Simulation summary

When triisobutylaluminium adsorbed on a full inhibitor layer of (dimethylamino)trimethylsilane (bound by SiMe3(NMe2) → SiC5H14N* + ½ H2; 2.0 per nm²) on bare W(110) (1.48 nm² cell, gas at 10 Pa) is calculated with transition-state theory on optB88-vdW//r²SCAN+rVV10 (remark: not checked against measurements; with estimated vibrations), the log10 θ<sub>mol</sub>,eq (fractional, non-reactive) at 250 °C is -6.2.

We ran transition-state theory on optB88-vdW//r²SCAN+rVV10 on tricarbonyl(2,3-dimethylbutadiene)ruthenium adsorbed on amorphous HfO<sub>2</sub> with 6.7 × 10¹⁴ F atoms/cm² (cell footprint 1.19 nm², gas pressure set to 10 Pa) (remark: not checked against measurements; one patch of a glass that a learned potential made; the slab has a lower form) and found that its log10 θ<sub>mol</sub>,eq (fractional, non-reactive) at 250 °C is -4.1.

We ran transition-state theory on rev-vdW-DF2//r²SCAN+rVV10 on HfCl4 adsorbed on a full inhibitor layer of imidazole (bound by imidazole → C3H3N2* + ½ H2; 4.4 per nm²), less one molecule per cell, on clean Ru(0001) surface (cell footprint 1.57 nm², gas pressure set to 10 Pa) (remark: not checked against measurements; with estimated vibrations) and found that its log10 θ<sub>mol</sub>,eq (fractional, non-reactive) at 250 °C is 0.0.

We ran transition-state theory on rev-vdW-DF2//r²SCAN+rVV10 on bis(2,4-dimethylpentadienyl)ruthenium adsorbed on bare Cu(111) (1.48 nm² cell, gas at 10 Pa) (remark: this method missed its lab check on desorption) and found that its log10 θ<sub>mol</sub>,eq (fractional, non-reactive) at 250 °C is -5.5.

When tricarbonyl(trimethylenemethane)ruthenium adsorbed on a full inhibitor layer of octylphosphonic acid (bound by OctPO3H2 + OH* → PC8H18O3* + H2O; 4.1 per nm²), less one molecule per cell, on non-crystalline SiO<sub>2</sub> with 4.1 surface OH groups per square nanometer (cell footprint 1.45 nm², gas pressure set to 10 Pa) is calculated with transition-state theory on ωB97M-V//r²SCAN+rVV10 (remark: not checked against measurements; one patch of a glass that a learned potential made; the reference layer relaxed to a lower form; the slab has a lower form; with estimated vibrations), the log10 θ<sub>mol</sub>,eq (fractional, non-reactive) at 250 °C is -8.5.

When Mo(CO)6 adsorbed on a full inhibitor layer of trimethoxy(propyl)silane (bound by Si(nPr)(OMe)3 → SiC5H13O2* + CH3O*; 1.7 per nm²), less one molecule per cell, on bare TiN(100) (1.78 nm² cell, gas at 10 Pa) is calculated with transition-state theory on rev-vdW-DF2//r²SCAN+rVV10 (remark: not checked against measurements; the adsorbed precursor has a lower state, perhaps behind a barrier; with estimated vibrations), the log10 θ<sub>mol</sub>,eq (fractional, non-reactive) at 250 °C is -6.9.

When bis(cyclopentadienyl)dimethylhafnium adsorbed on bare Mo(110) (1.12 nm² cell, gas at 10 Pa) is calculated with transition-state theory on r²SCAN+rVV10 (remark: the adsorbed molecule has a nearly broken bond), the log10 θ<sub>mol</sub>,eq (fractional, non-reactive) at 250 °C is 0.0.